Computed values

We ran r2SCAN+SOC on Lu3O (P63/mcm) (+1.6% biaxial strain in the (10-10) plane) and found that its volume per atom is 21.8 Å³/atom.

We ran rev-vdW-DF2 on HfSn2Te6 (C2/m) (-1% uniaxial strain along [001]) and found that its volume per atom is 31.1 Å³/atom.